- Cs4Sn3PbI12 [Im-3m, cubic]: PET-MAD-S 1.6 (machine-learned potential) bulk modulus 15 GPa
- ordered PdGe0.5Si0.5 [P2_1, monoclinic]: PET-MAD-S 1.6 (machine-learned potential) bulk modulus 73 GPa
- NiRh3Cu2Al2 [Fmm2, orthorhombic]: PET-OMat-S (machine-learned potential) bulk modulus 177 GPa
- Mg2Cd2ZnHg3Te8 [Cm]: PET-MAD-S 1.6 (machine-learned potential) bulk modulus 39 GPa
- PbCdSeTe [R3m, rhombohedral]: PBE bulk modulus 47 GPa
- Al4BSb5 [Imm2, orthorhombic]: PET-MAD-S 1.6+D3(BJ) (machine-learned potential) bulk modulus 60 GPa
- WIrO4 [P2_1/c, monoclinic]: MACE-MPA-0 (machine-learned potential) bulk modulus 234 GPa
- In3GaAsN3 [Pm]: PET-MAD-S 1.6 (machine-learned potential) bulk modulus 109 GPa
- titanium(IV) oxide (anatase): rigid-ion Morse (force field) bulk modulus 189 GPa [measured: bulk modulus = 179 GPa (anatase, isothermal, high-pressure compression)]
- TiNb4AlC2 [P-6m2]: PET-OMAD-S (machine-learned potential) bulk modulus 158 GPa
- Ti5C2N3 [C2/m]: PET-OMAD-S (machine-learned potential) bulk modulus 263 GPa
- PtCuAl3 [P3m1]: PET-MAD-S 1.6 (machine-learned potential) bulk modulus 125 GPa
- ordered Cd0.2Zn0.8S [R3m, rhombohedral]: PBEsol bulk modulus 74 GPa
- antiperovskite Ca3SnO: PBE bulk modulus 57 GPa
- Cs5Sr2Sb3 [I4/mmm, tetragonal]: PBEsol bulk modulus 16 GPa
- CsLaSi4 [C222_1, orthorhombic]: PET-MAD-S 1.6 (machine-learned potential) bulk modulus 55 GPa
- CeZr3O8 [Pm-3m]: PBE bulk modulus 218 GPa
- CuAu-ordered GaSb0.5As0.5 [P-4m2, tetragonal]: PET-OMAD-S (machine-learned potential) bulk modulus 54 GPa
- CdHgZnTe3 [Cm]: PBE bulk modulus 37 GPa
- ordered In0.2Ga0.4Al0.4As [I-4m2, tetragonal]: PET-OMAD-S (machine-learned potential) bulk modulus 63 GPa
- PdNiAg2 [Pmmm]: EAM (force field) bulk modulus 143 GPa
- Ba2MgInSiGe [Cm, monoclinic]: PET-MAD-S 1.6 (machine-learned potential) bulk modulus 39 GPa
- Hg2Al3InTe8 [C2]: MACE-MPA-0+D3(BJ) (machine-learned potential) bulk modulus 34 GPa
- L10 CuNi: MEAM (force field) bulk modulus 165 GPa